| Formula | System | Functional | Remark | Quadrupole coupling C_Q of ¹⁷O [MHz] |
|---|---|---|---|---|
| amorphous InGaZnO4 of low density (5.53 g/cm³) | O atom (bonded to 1 In, 1 Ga and 1 Zn at 1.84 to 2.06 Å), defect-free, quenched sample 1 | LAK on r2SCAN geometries | such values missed their lab check; a learned potential made the glass; the sign means little, as η is near 1 | -4.77 |